With optB86b-vdW, we obtain for PbBi4Te4S3 in P-3m1, #164 a theoretical density of 7.43 g/cm^3 and an energy above the lowest-energy combination of other phases of -3 meV atom⁻¹.
With r2SCAN+rVV10, we obtain for Pb3Te2Se in Imm2, #44 a theoretical density of 8.09 g/cm^3, an energy above the lowest-energy combination of other phases of 21 meV atom⁻¹ and a cohesion energy of 3.37 eV/atom.
Calculations on zinc gallium selenide (ZnGa2Se4) in P-42m, #111 with r2SCAN+rVV10 yield a theoretical density of 5.24 g/cm^3 and a cohesion energy of 3.40 eV/atom. Experimentally, ZnGa2Se4 (phase not stated) has a density of 5.21 g/cm³ (structure assignment uncertain).
With r2SCAN+rVV10, we obtain for RbRu3O5N in P21/m a theoretical density of 5.39 g/cm^3, an energy above the lowest-energy combination of other phases of 132 meV atom⁻¹ and a cohesion energy of 4.97 eV/atom.
Calculations on La3O4 in P-3m1 with DFT-PBEsol yield a theoretical density of 6.37 g/cm^3.
With DFT-r2SCAN, we obtain for Ti4Nb2HgSn in Pmmm a theoretical density of 8.07 g/cm^3, a cohesion energy of 4.58 eV/atom and a N(EF) of 1.07 per eV per atom.
Calculations on Mn2TiMoO6 in P1, #1 with r2SCAN+U yield a theoretical density of 5.14 g/cm^3 and an energy above the lowest-energy combination of other phases of 25 meV atom⁻¹.
With DFT-PBE, we obtain for bismuth niobate (BiNbO4) in Cc, #9 a theoretical density of 6.93 g/cm^3, an energy above the lowest-energy combination of other phases of 13 meV atom⁻¹ and a cohesion energy of 5.77 eV/atom. In experiments on BiNbO4 (phase not stated), the density is 7.297 g/cm³ (from XRD lattice parameters).
With DFT-PBE, we obtain for Li5BrCl4 in Cmc21 a theoretical density of 1.95 g/cm^3, an energy above the lowest-energy combination of other phases of 2 meV atom⁻¹ and a cohesion energy of 3.33 eV/atom.
With DFT-r2SCAN, we obtain for BaAlH2 in R-3m, #166 a theoretical density of 3.49 g/cm^3, an energy above the lowest-energy combination of other phases of 14 meV atom⁻¹ and a cohesion energy of 3.07 eV/atom.
Calculations on Re3Pt in P6_3/mmc, #194 with DFT-PBE yield a theoretical density of 20.93 g/cm^3, a cohesion energy of 7.51 eV/atom and a N(EF) of 0.29 per eV per atom.
Calculations on CsCrO3Cl in R3m (no spin) with r2SCAN+U yield a theoretical density of 2.70 g/cm^3.
With DFT-r2SCAN, we obtain for TaOsAs in Pnma a theoretical density of 16.02 g/cm^3, an energy above the lowest-energy combination of other phases of 256 meV atom⁻¹, a cohesion energy of 6.48 eV/atom and a N(EF) of 0.25 per eV per atom.
Calculations on CoFe5O8 in F-43m, #216 with r2SCAN+U yield a theoretical density of 5.09 g/cm^3 and an energy above the lowest-energy combination of other phases of 19 meV atom⁻¹.
Calculations on AuI2 in P2_1/c, #14 with r2SCAN+rVV10 yield a theoretical density of 7.62 g/cm^3, a cohesion energy of 2.25 eV/atom and a N(EF) of 0.475 per eV per atom.
With DFT-r2SCAN, we obtain for K2Os3O8 in C2/m, #12 a theoretical density of 6.85 g/cm^3, an energy above the lowest-energy combination of other phases of 83 meV atom⁻¹ and a cohesion energy of 5.05 eV/atom.
With DFT-r2SCAN, we obtain for BaY2H7 in I4/mmm, #139 a theoretical density of 4.24 g/cm^3, an energy above the lowest-energy combination of other phases of 35 meV atom⁻¹, a cohesion energy of 3.34 eV/atom and a N(EF) of 0.15 per eV per atom.
With DFT-r2SCAN, we obtain for Rb3LaF6 in R3, #146 a theoretical density of 3.67 g/cm^3 and a cohesion energy of 4.65 eV/atom.
With DFT-r2SCAN, we obtain for Th2CdAl3 in P6/mmm, #191 a theoretical density of 7.53 g/cm^3, an energy above the lowest-energy combination of other phases of 38 meV atom⁻¹, a cohesion energy of 4.35 eV/atom and a N(EF) of 0.48 per eV per atom.
Calculations on Tl2V2Cl5F in P4/mmm, #123 with r2SCAN+U yield a theoretical density of 5.11 g/cm^3 and an energy above the lowest-energy combination of other phases of 35 meV atom⁻¹.
Calculations on PbMnI4 in R-3m, #166 with r2SCAN+rVV10 yield a theoretical density of 5.67 g/cm^3, an energy above the lowest-energy combination of other phases of 26 meV atom⁻¹ and a cohesion energy of 2.81 eV/atom.
Calculations on barium tetrafluorostannate (BaSnF4) in P4/mmm, #123 with DFT-r2SCAN yield a theoretical density of 5.09 g/cm^3, an energy above the lowest-energy combination of other phases of 129 meV atom⁻¹ and a cohesion energy of 4.68 eV/atom. In the lab, BaSnF4 (tetragonal, P4/nmm) shows a density of 5.15 g/cm³ (X-ray density).
With r2SCAN+D4, we obtain for PI4Cl3 in P21/m a theoretical density of 3.31 g/cm^3.
Calculations on strontium manganite (SrMnO3) in P6_3/mmc, #194 with r2SCAN+U yield a theoretical density of 5.12 g/cm^3.
With r2SCAN+U, we obtain for MgFeF6 in P2_1/c, #14 a theoretical density of 3.26 g/cm^3 and an energy above the lowest-energy combination of other phases of 25 meV atom⁻¹.
Calculations on LiNbO3-type LiReO3 with DFT-PBE yield a theoretical density of 7.80 g/cm^3, an energy above the lowest-energy combination of other phases of 118 meV atom⁻¹, a cohesion energy of 5.48 eV/atom and a N(EF) of 0.50 per eV per atom.
With DFT-r2SCAN, we obtain for Li3AlH6 in R-3 a theoretical density of 1.03 g/cm^3, an energy above the lowest-energy combination of other phases of -31 meV atom⁻¹ and a cohesion energy of 2.57 eV/atom. When it is measured, the density is 1.02 g/cm³.
With DFT-r2SCAN, we obtain for YPt2Sn in Fm-3m, #225 a theoretical density of 12.75 g/cm^3, an energy above the lowest-energy combination of other phases of 160 meV atom⁻¹, a cohesion energy of 5.61 eV/atom and a N(EF) of 0.45 per eV per atom.
Calculations on LiCaVO4 in I-4, #82 with r2SCAN+U yield a theoretical density of 3.14 g/cm^3 and an energy above the lowest-energy combination of other phases of 41 meV atom⁻¹.
Calculations on Li2MnOSe in Imma, #74 with DFT-r2SCAN yield a theoretical density of 4.13 g/cm^3 and a cohesion energy of 3.97 eV/atom.
With DFT-PBE, we obtain for LaNiZn in Pnma, #62 a theoretical density of 7.30 g/cm^3, an energy above the lowest-energy combination of other phases of 4 meV atom⁻¹, a cohesion energy of 3.75 eV/atom and a N(EF) of 0.75 per eV per atom.
Calculations on ZnCo4S5 in R3m with r2SCAN+rVV10 yield a theoretical density of 4.24 g/cm^3, an energy above the lowest-energy combination of other phases of 28 meV atom⁻¹ and a cohesion energy of 4.27 eV/atom.